tetragonal Ag3CuNi2Sn2 [P-4m2], uniaxial ε_[100] = +1.6%, ε⊥ = 0 by r2SCAN => density of electronic states g(E) within roughly 0.2 eV on either side of the Fermi level 0.426 states/eV per atom
rhombohedral Hg2PF [R3m] by r2SCAN+rVV10 => density of electronic states g(E) within roughly 0.2 eV on either side of the Fermi level 0.201 states/eV per atom
tetragonal BaPd2P2 [P4/mmm], cell parameters taken from BaPd2As2 by MS2 => density of electronic states g(E) within roughly 0.2 eV on either side of the Fermi level 0.208 states/eV per atom
Cd3PAs [Cmme] by r2SCAN => density of electronic states g(E) within roughly 0.2 eV on either side of the Fermi level 0.120 states/eV per atom
Pt2WGa [Fm-3m] by PBEsol => density of electronic states g(E) within roughly 0.2 eV on either side of the Fermi level 0.797 states/eV per atom, average Fermi velocity 4.528 10⁵ m/s
trigonal MoVSSe3 [P3m1], (0001) in-plane biaxial strain of +2%, no out-of-plane cell relaxation by r2SCAN+rVV10 => density of electronic states g(E) within roughly 0.2 eV on either side of the Fermi level 0.139 states/eV per atom, degree of spin polarisation around EF 21.12 %, highest spin magnetic moment among all atomic sites 1.139 μ_B
CdMnO2 [R-3m], +2.4% biaxial strain in the (0001) plane, other dimensions held by r2SCAN (remark: doubtful) => density of electronic states g(E) within roughly 0.2 eV on either side of the Fermi level 0.065 states/eV per atom, degree of spin polarisation around EF 87.75 %
NiAs-type CrSb by LDA => density of electronic states g(E) within roughly 0.2 eV on either side of the Fermi level 0.636 states/eV per atom, average Fermi velocity 4.208 10⁵ m/s, degree of spin polarisation around EF 20.02 %, highest spin magnetic moment among all atomic sites 2.552 μ_B; vs measured: ordered moment 2.7 μB (B8_1 (NiAs type), for Cr, given as 2S, below Neel point, neutron diffraction)
Pt by PBE => density of electronic states g(E) within roughly 0.2 eV on either side of the Fermi level 1.786 states/eV per atom, average Fermi velocity 4.247 10⁵ m/s, Voigt–Reuss–Hill shear modulus 66.30 GPa, Hill Young's modulus EH 183.1 GPa, elastic tensor component C11 323.4 GPa, elastic tensor component C12 222.9 GPa; vs measured: shear modulus 60.9 GPa (fcc), Young's modulus 166 GPa (fcc), C11 346.7 GPa (fcc, 298 K), C12 251 GPa (cubic, single crystal, 298 K)
B2 TiRu [Pm-3m], +1% uniaxial strain along [001] by LDA => density of electronic states g(E) within roughly 0.2 eV on either side of the Fermi level 0.272 states/eV per atom, average Fermi velocity 6.742 10⁵ m/s, E(ε) − E(0) 1.558 meV atom⁻¹, uniaxial tensile stress (negative in compression) 3.603 GPa
CsCl-type OsSi, applied [110]–[001] shear of +3% by PBE+SOC (remark: doubtful) => density of electronic states g(E) within roughly 0.2 eV on either side of the Fermi level 0.117 states/eV per atom
Ti2Ga [P63/mmc], +2% uniaxial strain along [11-20] by PW91 => density of electronic states g(E) within roughly 0.2 eV on either side of the Fermi level 1.222 states/eV per atom
TaWS3Se [P3m1] by LDA => density of electronic states g(E) within roughly 0.2 eV on either side of the Fermi level 0.410 states/eV per atom
tetragonal Co2ZrSi2 [I4/mmm], ε_[001] = -1.5%, uniaxial by PBEsol => density of electronic states g(E) within roughly 0.2 eV on either side of the Fermi level 0.543 states/eV per atom, E(ε) − E(0) 2.809 meV atom⁻¹, uniaxial tensile stress (negative in compression) -4.040 GPa
TaWSi4 [Cmmm] by PBEsol => density of electronic states g(E) within roughly 0.2 eV on either side of the Fermi level 0.237 states/eV per atom
orthorhombic Pd3Au3Sn2 [Pmm2] by PBE => density of electronic states g(E) within roughly 0.2 eV on either side of the Fermi level 0.398 states/eV per atom
Ge3C [P3m1] by r2SCAN => density of electronic states g(E) within roughly 0.2 eV on either side of the Fermi level 0.108 states/eV per atom
orthorhombic PtNi3 [Pmmm] by WC => density of electronic states g(E) within roughly 0.2 eV on either side of the Fermi level 1.564 states/eV per atom, degree of spin polarisation around EF -72.19 %, highest spin magnetic moment among all atomic sites 0.702 μ_B
cubic LiPdAl2 [Fm-3m] by WC => density of electronic states g(E) within roughly 0.2 eV on either side of the Fermi level 0.223 states/eV per atom, average Fermi velocity 10.87 10⁵ m/s
cubic ScP [Fm-3m], under an applied pressure of 16 GPa by PBEsol => density of electronic states g(E) within roughly 0.2 eV on either side of the Fermi level 0.135 states/eV per atom
orthorhombic TiSi [Cmmm], (100) in-plane biaxial strain of +2% by r2SCAN => density of electronic states g(E) within roughly 0.2 eV on either side of the Fermi level 0.548 states/eV per atom, mean in-plane stress (negative in compression) 3.853 GPa
monoclinic Mn4GaAlC4 [C2/m] by WC (remark: not the ground state) => density of electronic states g(E) within roughly 0.2 eV on either side of the Fermi level 0.670 states/eV per atom, degree of spin polarisation around EF -47.08 %, highest spin magnetic moment among all atomic sites 2.202 μ_B
CoSe [P63/mmc] by PBEsol => density of electronic states g(E) within roughly 0.2 eV on either side of the Fermi level 0.925 states/eV per atom
Hg2GaAlO4 [P-3m1] by PBE (remark: doubtful) => density of electronic states g(E) within roughly 0.2 eV on either side of the Fermi level 0.454 states/eV per atom